Simulation summary

With r2SCAN meta-GGA, we obtain for Ti2AlN (P63/mmc) (MAX phase, (0001)[2-1-10] shear, other stresses relaxed) a minimum phonon frequency over q-points commensurate with a small supercell at a shear strain of 14% (excluding acoustic modes at Γ, imaginary given as negative) of 1.25 THz.

With r2SCAN meta-GGA, we obtain for TaAl3 (tantalum trialuminide) (I4/mmm) (D022, uniaxial [001] tension under a fixed hydrostatic tension of 2 GPa, all other stress components relaxed, stress and strain taken as increments from the hydrostatic state) (remark: past the first instability in r2SCAN) a lowest normal-mode frequency of a small supercell at tensile strain ε = 15% (centre-of-mass translations omitted, negative for an unstable mode) of -0.30 THz, a lowest normal-mode frequency of a small supercell at tensile strain ε = 17.5% (centre-of-mass translations omitted, negative for an unstable mode) of -1.50 THz and a lowest normal-mode frequency of a small supercell at tensile strain ε = 20% (centre-of-mass translations omitted, negative for an unstable mode) of -2.13 THz.